Within r2SCAN+rVV10, a freestanding (110)-oriented HfO₂ thin film 8 cation layers thick, cut from the ferroelectric orthorhombic Pca2_1 phase (polar axis c, with 3 HF taken up on each face per 36 Å² cell) (remark: not checked against measurements) is found to have a surface stress along the cell's 5.04 Å edge (positive if tensile) of -0.31 N/m, a surface stress perpendicular to the cell's 5.04 Å edge (positive if tensile) of -0.40 N/m and a magnitude of the shear surface stress along the cell's 5.04 Å edge of 0.01 N/m.